Calculations on Pb6ZnTe7 (space group I4/mmm) with DFT-PBEsol yield a ΔH_f of -0.31 eV/atom.

With r²SCAN+D3(BJ), we obtain for Pd2Ag2Al (space group I4/mmm) a ΔH_f of -0.51 eV/atom.

With DFT-PBEsol, we obtain for MgSn4Se5 (space group C2/m) a ΔH_f of -0.58 eV/atom.

With WC, we obtain for LiMg2NS (space group P4/mmm) a ΔH_f of -1.04 eV/atom.

With DFT-HSE06, we obtain for K3In2I5 (space group C2/m) a ΔH_f of -1.24 eV/atom.

With PET-OMAD-S (machine-learned potential), we obtain for BaPdAgSnGe (space group Imm2) a ΔH_f of -0.52 eV/atom.

With PET-OMAD-S+D3(BJ) (machine-learned potential), we obtain for InZn3GaSe6 (space group R3m) a ΔH_f of -0.50 eV/atom.

Calculations on ordered In0.5Ga0.5Se (space group Cm) with rSCAN (remark: doubtful: it includes the strain energy of another functional's geometry) yield a ΔH_f of -0.58 eV/atom.

With r²SCAN-L, we obtain for ordered Sn0.1Ge0.9 (space group Imm2) (remark: doubtful: it includes the strain energy of another functional's geometry) a ΔH_f of 0.02 eV/atom.

Calculations on Sn3Pb3C4Ge2 (space group Cm) with r²SCAN+SOC yield a ΔH_f of 0.89 eV/atom.

With DFT-HSE06, we obtain for Ga2AlB2Sb5 (space group R3m) a ΔH_f of 0.14 eV/atom.

Calculations on CaBi2O6 (space group P-31m) with BLYP+D3(BJ) (remark: doubtful: it relaxed to a cell whose proportions differ from the given one's by over 8%) yield a ΔH_f of -1.43 eV/atom.

With DFT-r2SCAN, we obtain for Mg2HgZn3Te6 (space group P3m1) a ΔH_f of -0.65 eV/atom.

Calculations on AgGaTe2 (space group R-3m) with PET-MAD-S 1.6 (machine-learned potential) yield a ΔH_f of -0.18 eV/atom. As measured, AgGaTe2 (I-42d) has a formation enthalpy of -140.2 kJ/mol.

With optB88-vdW, we obtain for NaTlCdS2 (space group C2/m) a ΔH_f of -0.93 eV/atom.

With MS2, we obtain for BiF3 (space group Cmcm) a ΔH_f of -2.28 eV/atom. As measured, BiF3 (phase not stated) has a formation enthalpy of -910.8 kJ/mol (298 K).